{"formula": "monoclinic HfO2", "sg": "P21/c", "case": "Se on O's site, on the O site with 4 Hf neighbours at a mean 2.20 Å, net spin 1 μB at charge +5 and 0 μB at charge +4", "xc": "DD-r2SCAN", "remark": "it has rearranged away from the named sites; one charge is never the lowest (negative U); an unsure charge correction; such values missed their lab check", "vertical PL energy, conduction band electron captured by the defect at q = +5 [eV]": 5.16}